A vacancy–fluorine defect pair (V_{Si}–F_{i}) in diamond cubic silicon (charge -1, spin 1, about C3v symmetry, nucleus: Si with 3 Si at 2.33 to 2.36 Å, with the most spin, mean of 3 alike) was studied in PBEsol on HSE06 geometries (remark: the isotropic part lacks core polarization), where its ²⁹Si isotropic hf coupling (Axx + Ayy + Azz)/3 equals -179 MHz and its anisotropic ²⁹Si hyperfine constant b (A∥ = a + 2b) equals -13.7 MHz.